First-principles data

Mg2BeAs2 [P3m1] by hybrid DFT (HSE06) -> calculated direct gap E_g^dir 2.36 eV
SeIBr [R3] by r2SCAN+D4 -> ρ_calc 4.18 g/cm3, signed distance to the hull of all other phases (positive above) 102 meV atom⁻¹